| formula | symmetry | system | method | calculated energy band gap [eV] | observed |
|---|---|---|---|---|---|
| anatase hafnium oxide (001) | - | thickness t = 13.1 Å | DFT (r2SCAN) | 4.10 | bulk HfO2 (phase not stated): band gap = 5.8 eV (approximate value) |
| TlBS3 | P21/c | (010) surface, 17.6 Å film | HSE06@PBE | 2.72 | - |